Calculated properties

crystal & symmetry & theory & shear modulus G [GPa] & tensile modulus [GPa] \\
\hline
La$_2$ZnO$_4$ & No. 138 & r²SCAN & 52 & 138 \\
Sc$_4$CO & No. 74 & r²SCAN & 61 & 152 \\
pyrochlore neodymium stannate & - & r²SCAN & 95 & 242 \\
Ag$_2$InGaSe$_4$ & No. 82 & r²SCAN & 15 & 42 \\